First-principles data

Ba4AsSe2Cl (space group P2/m, no. 10) by LDA → CBM effective mass 0.34 m_e
OsScNaH6 (space group F-43m, no. 216) by LDA → CBM effective mass 0.85 m_e
KAlSe2 (space group I4/mcm) by optB88-vdW → CBM effective mass 0.23 m_e
WMoInKO8 (space group P3m1, no. 156) by PBEsol → CBM effective mass 2.70 m_e
BiLaRb2S4 (space group P2/m, no. 10) by SG4 → CBM effective mass 0.41 m_e
SnSiGe4N8 (space group Pm, no. 6) by HSE06 → CBM effective mass 0.28 m_e
AuLi2Br (space group Fm-3m, no. 225) by vdW-DF-cx (remark: doubtful: the gap is so narrow that the bands may be inverted) → CBM effective mass 0.11 m_e
MgPbS2 (space group C2/m, no. 12) by r²SCAN+rVV10+SOC (remark: doubtful) → CBM effective mass 0.35 m_e
InTlCaBr3Cl (space group Cm, no. 8) by optPBE-vdW → CBM effective mass 0.59 m_e
HIrS2 (space group R3m) by PBEsol → CBM effective mass 0.48 m_e
La3NOSe2 (space group C2/m, no. 12) by r2SCAN → CBM effective mass 0.84 m_e
ZnHgSeS (space group Cc, no. 9) by r²SCAN+D3(BJ)-ATM → CBM effective mass 0.08 m_e
double perovskite LuNaCs2Br6 by r2SCAN → CBM effective mass 1.12 m_e
ordered CdS0.75Te0.25 (space group P-4m2, no. 115) by PBEsol → CBM effective mass 0.08 m_e
TeSePtS6 (space group Cm, no. 8) by rev-vdW-DF2 → CBM effective mass 0.33 m_e
ZnCd2Mg2Se5 (space group I-4m2, no. 119) by PBEsol → CBM effective mass 0.12 m_e
MnZn2I6 (space group P-31m, no. 162) by HLE17 → CBM effective mass 1.20 m_e
SnAlRe (space group I4mm, no. 107) by r2SCAN → CBM effective mass 0.40 m_e
Mg4Hg2Te3S3 (space group P1) by PBEsol+D3 → CBM effective mass 0.16 m_e
Sr3Sc2O5Te (space group P4/mmm) by r2SCAN → CBM effective mass 0.48 m_e
Rb2TlAsO4 (space group Imm2) by mBEEF → CBM effective mass 0.77 m_e
ordered In0.875Al0.125P (space group F-43m, no. 216) by r2SCAN → CBM effective mass 0.10 m_e
CdYAsSe (space group R3m) by LMBJ → CBM effective mass 0.26 m_e
Cd2AgGaTe4 (space group I-42m) by LDA → CBM effective mass 0.04 m_e